{"compound": "Gd8Si4O19", "space_group": "P1", "method": "HSE06", "theoretical electronic band gap E_g with SOC included [eV]": 3.64}
{"compound": "UW4Te11O48", "space_group": "P-1", "method": "r2SCANh", "net magnetic moment μ [μB per atom]": 0.00}
{"compound": "NaSrHO", "space_group": "P4/nmm", "method": "r2SCAN", "compression modulus [GPa]": 53}
{"compound": "Ti3Cr2Tc2(10-14) surface", "space_group": "R-3m", "method": "r2SCAN", "surface energy γ [J/m2]": 2.65}
{"compound": "Rb2Sc6Te9(0001) surface", "space_group": "P63/mcm", "method": "r2SCAN+rVV10", "surface energy γ [J/m2]": 0.33}
{"compound": "Ru5GaAl7", "space_group": "I4mm", "method": "r2SCAN", "shear modulus [GPa]": 116, "modulus of elasticity in tension [GPa]": 289}
{"compound": "HgZn2BeTe4", "space_group": "I-42m", "method": "an optimally tuned hybrid (PBE-based, with a spin-orbit correction)", "theoretical band gap indirectness (E_dir − E_g) from the optimally tuned hybrid [eV]": 0.00}
{"compound": "AsON", "space_group": "Pmn21", "method": "G0W0 from r2SCAN (with r2SCAN's spin-orbit coupling added)", "theoretical lowest direct G₀W₀ quasiparticle gap including SOC [eV]": 2.14, "theoretical difference between the direct and fundamental band gaps (G0W0+SOC) [eV]": 0.00}
{"compound": "Ga8BiAs7", "space_group": "F-43m", "system": "(311) surface", "method": "r2SCAN", "surface energy γ [J/m2]": 0.74}
{"compound": "Li2SrSiO4", "space_group": "I-42m", "method": "r2SCAN", "net magnetic moment μ [μB per atom]": 0.00}
{"compound": "Co5Pt4", "space_group": "I4/mmm", "method": "r2SCAN", "volume per atom [A^3/atom]": 13.0}
{"compound": "BeB12H12", "space_group": "P42/m", "method": "r2SCAN", "volume per atom [A^3/atom]": 8.0}